Simulation summary

[r²SCAN+rVV10] C14 Ru2Y, (10-10) facet: workfunction = 3.2 eV